First-principles data

Q: What does TM give for a (11-20)-oriented surface of Zr$_{2}$Nb$_{2}$CN$_{3}$ (R3m, rhombohedral) (film thickness 7.9 Å)?
A: The work function is 3.3 eV.

Task: estimate the r2SCAN+SOC result for the (110) surface of TiAgAl2 (P4mm) (6.3 Å film).
Answer: work function 4.2 eV

Task: estimate the GGA-PBEsol result for the (010) surface of NbW (Amm2) (9.6 Å film).
Answer: work function 4.1 eV

Q: What does LDA give for a (010) film of VRh$_{5}$ (approximately 11 Å thick, with Ru on the outermost Rh sites)?
A: The work function is 5.1 eV.

Task: estimate the GGA-PBEsol result for a (010) film of Mg$_{2}$ZnSi (ca. 8 Å thick, in the ordered crystal's own setting, outermost Mg sites occupied by Cd).
Answer: work function 4.5 eV

Task: estimate the MS-B86bl result for a (10-11)-oriented surface of AlB2-type zirconium diboride (film thickness 12.9 Å).
Answer: work function 3.9 eV
Measurements on ZrB2 (P6/mmm) find a work function of 3.67 eV (extrapolated to 0 K; increases linearly with temperature, thermionic emission).

Task: estimate the GGA-PBEsol result for a (11-20)-oriented surface of V$_{2}$ZnN (R-3m, rhombohedral) (film thickness 8.6 Å).
Answer: work function 3.9 eV

Q: What does vdW-DF-cx give for the (100) surface of Pd7In (I4/mmm) (3.9 Å film)?
A: The work function is 5.0 eV.

Task: estimate the GGA-PBEsol result for a (11-20)-oriented surface of PtPd$_{3}$ (P-6m2, hexagonal) (film thickness 8.2 Å).
Answer: work function 5.1 eV

Q: What does AM05 give for a (001) film of TiSe2 (about 8 Å thick)?
A: The work function is 5.4 eV.

Q: What does GGA-PBEsol give for a (100)-oriented surface of Ti$_{3}$Pd$_{7}$ (C2/m, monoclinic) (film thickness 20.6 Å)?
A: The work function is 3.6 eV.

Task: estimate the GGA-PBEsol result for a (11-20)-oriented surface of UCuGe (P-6m2, hexagonal) (film thickness 10.2 Å).
Answer: work function 3.9 eV

Q: What does GGA-PBEsol give for a (100)-oriented surface of MnFe$_{3}$Ni (I4mm, tetragonal) (film thickness 9.7 Å)?
A: The work function is 4.2 eV.

Task: estimate the rev-vdW-DF2 result for a sheet of Hf$_{3}$S$_{2}$SeTe$_{3}$ (R3, rhombohedral) (thickness of 2 layers).
Answer: work function 4.9 eV

Q: What does optPBE-vdW give for a (101)-oriented surface of Sc$_{2}$GaSn$_{3}$ (I4$_{1}$/amd, tetragonal) (film thickness 8.2 Å)?
A: The work function is 3.9 eV.

Task: estimate the HISS result for S substituting for Cl (site 3 of 3) in a sheet of VNICl3 (16.7% S) (remark: doubtful).
Answer: work function 7.3 eV

Task: estimate the HSE06 result for a (001) film of Ni$_{5}$GeAs$_{2}$ (ca. 11 Å thick, in the ordered crystal's own setting, outermost As sites occupied by P).
Answer: work function 5.4 eV

Task: estimate the SG4 result for a (001)-oriented surface of Y$_{2}$GeSb (Cmcm, orthorhombic) (film thickness 8.2 Å).
Answer: work function 3.5 eV

Q: What does HSE06 give for a (110)-oriented surface of Ta$_{3}$Pt$_{4}$ (I4/mmm, tetragonal) (film thickness 4.7 Å)?
A: The work function is 4.6 eV.

Task: estimate the vdW-DF2 result for a (10-10)-oriented surface of Y$_{3}$RuAl$_{3}$Sn$_{2}$ (P-62m, hexagonal) (film thickness 12.4 Å).
Answer: work function 3.1 eV

Q: What does GGA-PBEsol give for a (100)-oriented surface of Au$_{2}$CuIn (I4/mmm, tetragonal) (film thickness 6.3 Å)?
A: The work function is 4.6 eV.

Task: estimate the r²SCAN result for a (100)-oriented surface of YZrGe (P4/nmm, tetragonal) (film thickness 12.4 Å).
Answer: work function 3.5 eV

Task: estimate the r²SCAN result for a (100) film of In$_{8}$Al (approximately 10 Å thick, with Pb on the outermost In sites).
Answer: work function 3.8 eV

Q: What does r²SCAN give for a (100)-oriented surface of Ti$_{2}$Ag$_{3}$ (P4/nmm, tetragonal) (film thickness 10.0 Å)?
A: The work function is 3.7 eV.

Q: What does LDA give for the (11-20) surface of BaPdNiGa (R3m) (4.3 Å film)?
A: The work function is 3.2 eV.

Task: estimate the HSE06 result for a (11-20)-oriented surface of EuAl$_{2}$Ge$_{2}$ (P-3m1, trigonal) (film thickness 6.3 Å).
Answer: work function 3.9 eV

Q: What does BLYP give for a (101)-oriented surface of Sr$_{3}$Mg$_{2}$ (P4/mmm, tetragonal) (film thickness 12.3 Å)?
A: The work function is 2.5 eV.

Q: What does OFR2 give for the (101) surface of Ta5Nb4Pt (P4/mmm) (9.6 Å film)?
A: The work function is 3.6 eV.

Q: What does GGA-PBEsol give for the (101) surface of Sc5Ir4In (P4/mmm) (9.2 Å film)?
A: The work function is 3.7 eV.

Task: estimate the GGA-PBEsol result for a (110)-oriented surface of Y$_{5}$PdIn$_{4}$ (P4/mmm, tetragonal) (film thickness 7.4 Å).
Answer: work function 3.6 eV

Task: estimate the HSE06 result for a (11-20)-oriented surface of Nb$_{2}$CN (P-6m2, hexagonal) (film thickness 7.5 Å).
Answer: work function 4.0 eV

Q: What does LDA give for a (100)-oriented surface of Ti$_{3}$PdAl$_{2}$ (Cmmm, orthorhombic) (film thickness 9.5 Å)?
A: The work function is 4.2 eV.